DFT results

LDA gives rhombohedral Hf2PdTe6 in R-3, #148 (remark: doubtful: the cell and its end members may not have kept one structure) an energy of mixing from PdTe2 and HfTe2 in the P-3m1 structure of 104.7 meV/atom.